Computed values

amorphous MoO3 with 4.1 OH per nm² (a model of molybdenum's native oxide), carrying the product of Ru(PhEt)(Et-chd) → Ru(PhEt)* + Et-chd, reaction Ru(PhEt)* + H2 → RuH(PhEt)* + H* (with that H on an atom that held the fragment), 1.46 nm² cell / HSE06-D3(BJ)//r2SCAN+rVV10 (remark: not checked against measurements; one patch of a glass that a learned potential made; the precursor's own reaction is doubtful) / ΔEr for forming the adsorbed products from the non-interacting reactants -0.15 eV
bare NiSi(010), in the setting Pnma, whose b is the shortest axis versus amorphous HfO2 with 6.7 OH per nm², initial uptake of tetrakis(dimethylamido)hafnium with no inhibitor, precursor pressure of 10 Pa / transition-state theory on rev-vdW-DF2//r2SCAN+rVV10 (no better than guessing on published processes) (remark: this method missed its lab check on sticking probabilities; first steps on ideal surfaces, not a film's selectivity; one patch of a glass that a learned potential made; the slab has a lower form; this approach missed its lab check on selectivity; uptake on NiSi(010) may be too high) / log10(rate on NiSi(010) / rate on HfO2) at 150 °C 0.0 / log10(rate on NiSi(010) / rate on HfO2) at 250 °C 0.0 / log10(rate on NiSi(010) / rate on HfO2) at 350 °C 0.2
clean Pt(111), reaction HfCp(NMe2)3 → C11H22HfN3* + H* (by C-H scission; HfCp(NMe2)3 = (cyclopentadienyl)tris(dimethylamido)hafnium), 1.07 nm² of surface per supercell / RPBE//r2SCAN+rVV10 (remark: not checked against measurements; its electronic state is in doubt) / annealed-surface reaction energy, separated reactants to adsorbed products 0.86 eV
amorphous HfO2 with 6.7 OH per 100 Å² of surface, reaction O-H* + Y(MeCp)3 → O-Y(MeCp)2* + MeCpH (Y(MeCp)3 = tris(methylcyclopentadienyl)yttrium) at a full inhibitor layer of (dimethylamino)trimethylsilane (bound by SiMe3(NMe2) + H* → SiC3H9* + C2H7N; 2.5 per nm²), 1.19 nm² slab cell, gas phase at 10 Pa / transition-state theory on r2SCAN+rVV10 (remark: not checked against measurements; a surface atom is drawn up, over an unknown barrier; one patch of a glass that a learned potential made; with estimated vibrations) / Ea for desorption of the gaseous product (Arrhenius, 250 °C) 0.60 eV / log10 of the prefactor of desorption of the gaseous product in s⁻¹ at 250 °C 17.1 / log10 k in s⁻¹ for the product desorption step at 250 °C 11.3
bare WC(0001), ending in W, Mo(CO)6 adsorbed, 0.88 nm² cell, gas at 10 Pa / transition-state theory on r2SCAN+rVV10 (remark: not checked against measurements) / log10 of the equilibrium fractional coverage of the molecular (non-dissociated) precursor state at 250 °C, ignoring its reactions 0.0
model SiOCH: methylated a-SiO2, 2.8 Si-CH3 nm⁻², 1.4 OH nm⁻², reaction O-[C3H9Si]* + Al(iBu)3 → O-Al(iBu)2* + [C3H9Si]iBu (Al(iBu)3 = triisobutylaluminium) at a full inhibitor layer of (dimethylamino)trimethylsilane (bound by SiMe3(NMe2) + H* → SiC3H9* + C2H7N; 0.7 per nm²), 1.45 nm² slab cell, gas phase at 10 Pa / transition-state theory on ωB97M-V//r2SCAN+rVV10 (remark: not checked against measurements; one patch of a glass that a learned potential made; the slab may have a lower form; with estimated vibrations) / log10 of the rate constant from the adsorbed state in s⁻¹ at 250 °C -5.6
clean RuO2(110) surface, HfCl4 adsorbed on a full inhibitor layer of aniline (bound by aniline → C6H6N* + H*; 1.7 per nm²), 1.18 nm² of surface per supercell / transition-state theory on rev-vdW-DF2//r2SCAN+rVV10 (remark: not checked against measurements; its electronic state is in doubt; r2SCAN+rVV10's magnetism here may be an artefact; with estimated vibrations) / Arrhenius Ea for molecular desorption at 250 °C 2.48 eV / log10 of the molecular desorption rate constant in s⁻¹ at 150 °C -11.3 / log10 of the molecular desorption rate constant in s⁻¹ at 250 °C -5.6 / log10 of the molecular desorption rate constant in s⁻¹ at 350 °C -1.8
bare W(110), reaction Hf(NMe2)4 → Hf(NMe2)3* + NMe2* (Hf(NMe2)4 = tetrakis(dimethylamido)hafnium) at a full inhibitor layer of (dimethylamino)dimethyl(3,3,3-trifluoropropyl)silane (bound by SiMe2(C2H4CF3)(NMe2) → SiC6H13NF3* + CH3*; 1.3 per nm²), 1.48 nm² cell / rev-vdW-DF2//r2SCAN+rVV10 (remark: not checked against measurements; an unconfirmed saddle; the inhibitors move aside, over an unknown barrier) / transition-state energy relative to the separated reactants 0.01 eV / activation energy from the adsorbed state 0.97 eV / change in transition-state energy due to the inhibitor (inhibited − uninhibited, most favorable site on each) 3.02 eV
adsorbate-free (010) face of NiSi (Miller indices referred to the Pnma cell with b shortest), reaction Ru(dmbd)(CO)3 → C9H9O3Ru* + H* (by C-H scission; Ru(dmbd)(CO)3 = tricarbonyl(2,3-dimethylbutadiene)ruthenium), 1.13 nm² of surface per supercell / RPBE//r2SCAN+rVV10 (remark: r2SCAN+rVV10 missed its lab check on barriers; a lower path may exist; a lower, reacted state exists; includes a rearrangement of the surface; the slab has a lower form) / activation energy from the adsorbed state 0.86 eV
native cobalt oxide, modelled as wurtzite CoO(0001) with 5.7 bridging OH/nm², reaction O-H* + MoO2Cl2 → O-MoO2Cl* + HCl at a full inhibitor layer of butanethiol (bound by BuSH + OH* → C4H9S* + H2O; 5.7 per nm²), less one molecule per cell,, 1.40 nm² slab cell, gas phase at 10 Pa / transition-state theory on optB88-vdW//r2SCAN+rVV10 (remark: not checked against measurements; from a constrained structure, not a true saddle; its electronic state is in doubt; the top may be a constrained point on the way into the layer; this method nearly closes the oxide's gap; with estimated vibrations) / kB T² d ln k/dT for the reaction from the adsorbed state at 400 °C 0.22 eV / log10 of the rate constant from the adsorbed state in s⁻¹ at 400 °C 10.6 / log10 of the reaction probability per impingement at T = 400 °C -1.9
Si-H/NH-terminated β-Si3N4(0001) (6.0 and 6.0 nm⁻², respectively), reaction N-H* + Ru(dmbd)(CO)3 → N-Ru(CO)3(dmbd·H)* (Ru(dmbd)(CO)3 = tricarbonyl(2,3-dimethylbutadiene)ruthenium), 1.50 nm² of surface per supercell / HSE06-D3(BJ)//r2SCAN+rVV10 (remark: not checked against measurements) / annealed-surface reaction energy, separated reactants to adsorbed products 0.24 eV
TiN(111), with a full layer of O in the places of the next N, and H on one O in three, reaction O-[C6H11]* + Ru(EtCp)2 → O-Ru(EtCp)* + [C6H11]EtCp (Ru(EtCp)2 = bis(ethylcyclopentadienyl)ruthenium) at a full inhibitor layer of 3-hexyne (bound by hexyne + H* → C6H11*; 3.1 per nm²), less one molecule per cell,, 1.62 nm² cell, gas at 10 Pa / transition-state theory on rev-vdW-DF2//r2SCAN+rVV10 (remark: not checked against measurements; a surface atom is drawn up, over an unknown barrier; from a constrained structure, not a true saddle; other bonds change too; with estimated vibrations) / log10 of the rate constant from the adsorbed state in s⁻¹ at 250 °C -38.5